When the gas-phase addition W((CH3)3CN)2(N(CH3)2)2 + H2O → W((CH3)3CNH)((CH3)3CN)(N(CH3)2)2(OH) is calculated with transition-state theory with Eckart tunneling on ωB97M-V//ωB97X-D3(BJ) (remark: not checked against measurements; may be far slower at low pressure), the log10 rate constant (cm3 molecule-1 s-1, 100 °C, high-P limit) is -19.4, the log10 rate constant (cm3 molecule-1 s-1, 200 °C, high-P limit) is -18.5, the log10 rate constant (cm3 molecule-1 s-1, 300 °C, high-P limit) is -17.7 and the log10 rate constant (cm3 molecule-1 s-1, 400 °C, high-P limit) is -17.2.
When the reaction Al(CH3)3(g) → Al(CH3)2* + CH3* (dissociative adsorption; Al(CH3)2 goes to the N rest atom and CH3 to the In adatom) at an adatom and the nearest rest atom (bare In and bare N) on clean InN(000-1)-2×2 with In adatoms (1.30 nm² cell) is calculated with HSE06-D3(BJ)//r²SCAN+rVV10 (remark: not checked against measurements), the adsorption energy before reaction, E(adsorbed) − E(separated) is -3.29 eV and the product energy referenced to the separated reactants is -4.04 eV.
We ran rev-vdW-DF2 on RuH(PF3)4/RuAl(110) with mixed Al/Ru termination and found that its shortest bond from adsorbate Ru to surface Ru is 2.79 Å, its shortest Ru-Al distance (adsorbate Ru, surface Al) is 2.79 Å, its shortest F-Ru distance (adsorbate F, surface Ru) is 2.21 Å, its shortest P-Ru distance (adsorbate P, surface Ru) is 2.29 Å, its shortest H-Ru distance (adsorbate H, surface Ru) is 1.86 Å and its shortest H-Al distance (adsorbate H, surface Al) is 1.94 Å.
We ran r²SCAN+rVV10 on a surface Hf atom (bonded to 6 O, and to Cl of the adsorbate; 1.1 Å below the adsorbate-free surface's top heavy atom; one of 2 alike) beside intact adsorbed TaCl5 on HfO2(-111) (monoclinic, clean surface) (0.76 nm⁻² coverage) and found that its shortest Hf-O bond distance is 2.07 Å, its maximum bond distance r_max(Hf–O) is 2.25 Å and its d(Hf–Cl_ads) is 2.68 Å.
We ran r2SCAN on an In atom (bonded to 5 O; 2.73 Å from the defect) at an O vacancy with one H 2.7 Å away (charge -1; as H on metal; the missing O was bonded to 1 In and 3 Zn; the metals nearest to the vacant site are In at 1.4 Å, Zn at 2.2 Å, Zn at 2.4 Å, Zn at 3.0 Å and In at 3.2 Å) in non-crystalline InGaZnO4 (remark: such values missed their lab check, which had only other elements; a learned potential made the glass; metals trap two of the electrons, and in HSE06 such forms are almost never as stable as charge +1; includes a lasting rearrangement of the glass) and found that its quadrupole coupling constant C_Q of ¹¹⁵In is 273 MHz and its quadrupolar asymmetry is 0.72.
We ran r²SCAN+rVV10 on a shorted metal-ferroelectric-metal structure of Pca2_1 HfO2(001) with W(110) as top and bottom electrodes (8 cation planes thick, bcc W strained to fit the film, abrupt single-domain model, polarization counted from cubic fluorite, polarized from bottom to top, with one O moved from the film's outermost layer into the electrode at the top interface, one per 79 Å², neutral cell, planes counted from the interface that the polarization points away from) (remark: not checked against measurements) and found that its DOS at the Fermi level in cation layer 7 is 0.0086 per eV per cation and its DOS at the Fermi level in cation layer 8 is 0.20 per eV per cation.
We ran PBE0-D3(BJ)/SMD//B3LYP-D4 with no outer waters on the aqueous conversion of [Mn(C2H8N2)(OH)(H2O)2]⁺ (distorted trigonal bipyramidal, sextet, ligand bound by 2 amine N) to [Mn(C2H8N2)(OH)(H2O)4]⁺ (octahedral, sextet, ligand bound by 1 amine N) (balanced by liquid water; ligand, in any protonation state: ethylenediamine) (remark: not checked against measurements) and found that its standard Gibbs energy difference (products − reactants) at 25 °C is 26.9 kJ mol⁻¹.
When an O vacancy with added 2 H near the interface of Al2O3 on As-terminated In0.5Ga0.5As(001) (1.0 Å into the amorphous Al2O3 from interface 1, the upper As-terminated (001) face of In0.5Ga0.5As against Al2O3) is calculated with HISS (remark: one site in one model; a metastable level in HSE06; includes a wider rearrangement of the stack; the same calculation in HSE06 missed its lab check), the thermodynamic charge transition level ε(-1/-2) referenced to the In0.5Ga0.5As valence band maximum is 0.44 eV.